Computed values

Formula & Symmetry & System & Method & Remark & Result \\
\hline
Cu & Fm$\bar{3}$m, cubic & densely packed step exposing a triangular microfacet (step B) on the (111) facet, obtained from the unreconstructed stepped (553) surface with single-layer steps and 9.5 Å terraces & LDA on rescaled PBEsol geometries & the same calculation in r2SCAN+rVV10 missed its lab check & energy to form one repeat length of step edge 325 meV; formation energy per unit length of step edge 130.3 meV/Å \\
Rh & Fm$\bar{3}$m, cubic & step edge parallel to [011] between (100) terraces, obtained from the unreconstructed stepped (3 $\bar{1}$ 1) surface with single-layer steps and 4.0 Å terraces & r2SCAN+rVV10 on rescaled PBEsol geometries & this method missed its lab check & energy to form one repeat length of step edge 242 meV; formation energy per unit length of step edge 90.0 meV/Å \\
MoSi$_2$ & - & step edge parallel to [1$\bar{1}$1] between (110) terraces, C11b structure, unreconstructed, one layer high, from the vicinal (4 3 -1) surface with terraces 13.7 Å wide, lowest-energy edge termination in PBEsol at midway chemical potentials, whose least coordinated atom is Si with 5 neighbours, stoichiometric & DFT (PBEsol) & the same calculation in r2SCAN+rVV10 missed its lab check & energy to form one repeat length of step edge 556 meV; formation energy per unit length of step edge 123.2 meV/Å \\
NiSi$_2$ & - & densely packed step exposing a triangular microfacet (step B) on the (111) facet, fluorite structure, unreconstructed, terrace ending in a whole Si-Ni-Si layer, one layer high, from the vicinal (110) surface with terraces 4.4 Å wide, second lowest-energy edge termination in PBEsol at midway chemical potentials, whose least coordinated atom is Ni with 4 neighbours, with 1 fewer Si atom per period than the crystal and its terraces would have & LDA on rescaled PBEsol geometries & the same calculation in r2SCAN+rVV10 missed its lab check & step formation energy per period at chemical potentials midway between the elemental limits 1406 meV; step line energy at the midpoint of the chemical potential range bounded by the pure elements 370.6 meV/Å; nickel-rich step-edge formation energy per repeat (μ_Ni at its pure-element value) 1060 meV; silicon-rich step-edge formation energy per repeat (μ_Si at its pure-element value) 1751 meV \\
Ir & Fm$\bar{3}$m, cubic & type A step (close-packed edge, {100}-type riser) between (111) terraces, obtained from the unreconstructed stepped (112) surface with single-layer steps and 6.3 Å terraces & RPBE on rescaled PBEsol geometries & the same calculation in r2SCAN+rVV10 missed its lab check & energy to form one repeat length of step edge 609 meV; formation energy per unit length of step edge 221.5 meV/Å \\
RuAl & Pm$\bar{3}$m, cubic & step along [010] on the Al-terminated (100) surface, unreconstructed, one layer high, from the vicinal (201) surface with terraces 6.0 Å wide, second lowest-energy edge termination in PBEsol at midway chemical potentials, whose least coordinated atom is Al with 8 neighbours, with 0.5 fewer Al atoms per period than the crystal and its terraces would have & r2SCAN+rVV10 on rescaled PBEsol geometries & this method missed its lab check & step formation energy per period at chemical potentials midway between the elemental limits 1232 meV; step line energy at the midpoint of the chemical potential range bounded by the pure elements 413.3 meV/Å; ruthenium-rich step-edge formation energy per repeat (μ_Ru at its pure-element value) 882 meV; aluminum-rich step-edge formation energy per repeat (μ_Al at its pure-element value) 1582 meV \\
NiAl & Pm$\bar{3}$m, cubic & step edge parallel to [1$\bar{1}$0] between (110) terraces, vicinal (5 5 $\bar{1}$), terrace width = 14.3 Å, step height = 1 layer, unreconstructed, minimum-energy edge termination (PBEsol, midpoint μ), CN_min = 7 (Al), Al excess vs bulk + terraces = 0.5 atoms/period & r2SCAN+rVV10 on rescaled PBEsol geometries & this method missed its lab check & step formation energy per period at chemical potentials midway between the elemental limits 487 meV; step line energy at the midpoint of the chemical potential range bounded by the pure elements 120.6 meV/Å; nickel-rich step-edge formation energy per repeat (μ_Ni at its pure-element value) 832 meV; aluminum-rich step-edge formation energy per repeat (μ_Al at its pure-element value) 143 meV \\
Al & Fm$\bar{3}$m, cubic & densely packed step exposing a triangular microfacet (step B) on the (111) facet, obtained from the unreconstructed stepped (553) surface with single-layer steps and 10.7 Å terraces & r2SCAN+rVV10 on rescaled PBEsol geometries & this method missed its lab check & energy to form one repeat length of step edge 275 meV; formation energy per unit length of step edge 97.7 meV/Å \\
TiN & Fm$\bar{3}$m, cubic & step edge parallel to [011] between (100) terraces, unreconstructed single-layer step, vicinal (7 $\bar{1}$ 1) surface, terrace width 10.4 Å, second most stable edge termination in PBEsol at mid-range chemical potentials, lowest-coordinated atom Ti (CN 3), deficit of 0.5 N atoms per period relative to bulk and terraces & LDA on rescaled PBEsol geometries & the same calculation in r2SCAN+rVV10 missed its lab check & step formation energy per period at chemical potentials midway between the elemental limits 1464 meV; step line energy at the midpoint of the chemical potential range bounded by the pure elements 495.2 meV/Å; titanium-rich step-edge formation energy per repeat (μ_Ti at its pure-element value) 375 meV; nitrogen-rich step-edge formation energy per repeat (μ_N at its pure-element value) 2553 meV \\
CoSi$_2$ & - & loosely packed step along the [11$\bar{2}$] direction on the (111) facet, CaF2 type, unreconstructed, intact Si-Co-Si terrace layer, step height 1 layer, vicinal plane (375), terrace width 9.4 Å, 3rd lowest-energy edge (PBEsol, midpoint μ), min. CN = 4 at Co, ΔN_Si = −1 per period vs. bulk + terraces & DFT (PBEsol) & the same calculation in r2SCAN+rVV10 missed its lab check & step formation energy per period at chemical potentials midway between the elemental limits 2204 meV; step line energy at the midpoint of the chemical potential range bounded by the pure elements 338.6 meV/Å; cobalt-rich step-edge formation energy per repeat (μ_Co at its pure-element value) 1766 meV; silicon-rich step-edge formation energy per repeat (μ_Si at its pure-element value) 2641 meV \\
Pb & Fm$\bar{3}$m, cubic & step edge parallel to [011] between (100) terraces, obtained from the unreconstructed stepped (9 $\bar{1}$ 1) surface with single-layer steps and 15.7 Å terraces & DFT (PBEsol) & the same calculation in r2SCAN+rVV10 missed its lab check; not converged with the slab's thickness or the k-mesh & energy to form one repeat length of step edge 63 meV; formation energy per unit length of step edge 18.1 meV/Å \\
Ru & P63/mmc & step along [0001] on the (10-10) surface, unreconstructed, terrace ending in a close pair of planes, one layer high, from the vicinal (6-1-50) surface with terraces 14.8 Å wide, lowest-energy edge termination in PBEsol, whose least coordinated atom is Ru with 7 neighbours & LDA on rescaled PBEsol geometries & the same calculation in r2SCAN+rVV10 missed its lab check & energy to form one repeat length of step edge 1130 meV; formation energy per unit length of step edge 267.7 meV/Å \\
Mo & Im$\bar{3}$m, cubic & step running along [01$\bar{1}$] that results from misorientation towards (111) on the (211) surface, obtained from the unreconstructed stepped (533) surface with single-layer steps and 14.4 Å terraces & r2SCAN+rVV10 on rescaled PBEsol geometries & this method missed its lab check; not converged with the slab's thickness or the k-mesh; depends on the convention for the terraces' area, here their perpendicular projection & energy to form one repeat length of step edge 357 meV; formation energy per unit length of step edge 80.1 meV/Å \\
WSi$_2$ & - & step edge parallel to [1$\bar{1}$0] between (110) terraces, C11b structure, unreconstructed, one layer high, from the vicinal (3 3 -2) surface with terraces 11.7 Å wide, second lowest-energy edge termination in PBEsol at midway chemical potentials, whose least coordinated atom is Si with 5 neighbours, stoichiometric & LDA on rescaled PBEsol geometries & the same calculation in r2SCAN+rVV10 missed its lab check; the unreconstructed terrace may be unstable against steps & energy to form one repeat length of step edge 636 meV; formation energy per unit length of step edge 140.8 meV/Å \\
Ta & Im$\bar{3}$m, cubic & step edge parallel to [1$\bar{1}$0] between (110) terraces, obtained from the unreconstructed stepped (3 3 $\bar{2}$) surface with single-layer steps and 4.9 Å terraces & DFT (PBEsol) & the same calculation in r2SCAN+rVV10 missed its lab check & energy to form one repeat length of step edge 921 meV; formation energy per unit length of step edge 198.4 meV/Å \\
Co & P6$_3$/mmc, hexagonal & densely packed steps that alternate between A and B on the (0001) facet, non-reconstructed (01$\bar{1}$6) vicinal with single-height steps separating terraces of width 6.4 Å, per-step average over the alternating pair & DFT (PBEsol) & the same calculation in r2SCAN+rVV10 missed its lab check & energy to form one repeat length of step edge 475 meV; formation energy per unit length of step edge 193.6 meV/Å \\